Simulation summary

amorphous phase of InGaZnO4 (270 K/ps quench), O atom (bonded to 3 In; 2.94 Å from the defect) at an O vacancy (charge +2; the missing O was bonded to 1 In, 1 Ga and 1 Zn; nearest metals Zn at 2.0 Å, In at 2.3 Å, Ga at 2.5 Å, Zn at 3.1 Å and In at 3.3 Å) by LAK on r2SCAN geometries (remark: such values missed their lab check; a learned potential made the glass) → ¹⁷O quadrupolar coupling constant C_Q 4.78 MHz